Simulation summary

| Formula | Symmetry | Case | Theory | Remark | Result |
|---|---|---|---|---|---|
| monoclinic ZrO2 | P2_1/c, #14 | carbon in an interstitial position, net magnetization 1 μB (q = -1), 0 μB (q = -2), metastable geometry for q = -1 | DFT (r2SCAN) | one charge is never the lowest (negative U); this method missed its lab check | charge-state transition level (1-/2-) referenced to the VBM 2.50 eV; charge-state transition level (1-/2-) under the CBM 1.65 eV |
| epitaxial Al0.25Ga0.75N constrained to the in-plane lattice of its GaN(0001) substrate | - | Al atom (bonded to 1 H at 1.77 Å and 4 N at 1.92 to 2.00 Å; bonded to the added H; 4.2 Å into the Al0.25Ga0.75N from the interface at the Ga face (0001) of GaN) at interstitial H (charge -1; 4.8 Å into the Al0.25Ga0.75N from the interface at the Ga face (0001) of GaN) in a stack | PBEsol ΔSCF on HSE06 geometries | atoms' shifts narrowly missed their lab check; one small model of the interface; the alloy is an ordered stand-in; the frozen core made Al's shifts 12% off in test molecules | initial-state Al 2p CLS vs. the mean line of the defect-free Al0.25Ga0.75N interior -0.48 eV; Al 2p final-state shift vs. the average peak position in the interior of the pristine Al0.25Ga0.75N -0.10 eV |
| freestanding anatase-phase (I41/amd) TiO2 nanosheet with (101) faces and 6 cation layers | - | 2×1, bare, 1 Hf for Ti per cell (39 Å²), dopants in the middle layers of the film | one-shot HSE06 on r2SCAN+rVV10 orbitals and geometries | not checked against measurements; one-shot gaps come out too wide in this compound; the k-mesh can miss a band edge | E_vac − E_CBM at the surface with the higher vacuum level 4.26 eV; electron affinity χ at the face with the lower vacuum level 4.18 eV; computed energy band gap (counting any surface states) 4.16 eV |
| amorphous In-Ga-Zn oxide (In:Ga:Zn = 1:2:1) | - | In atom (bonded to 5 O; 3.03 Å from the defect) at an O vacancy holding two H (charge +2; as one H on metal and a hydroxyl; the missing O was bonded to 2 In, 1 Ga and 1 Zn; nearest metals Zn at 2.0 Å, In at 2.2 Å, In at 2.3 Å, Ga at 2.5 Å and In at 3.4 Å) | DFT (r2SCAN) | such values missed their lab check, which had only other elements; a learned potential made the glass | ¹¹⁵In quadrupolar coupling constant C_Q -238 MHz; ηQ 0.54 |